First-principles data

Within EAM (force field), cubic Laves phase Au2Pb (-0.5% (001) biaxial strain) is found to have a lowest optical phonon at the zone centre (negative if imaginary) of 45.38 cm⁻¹.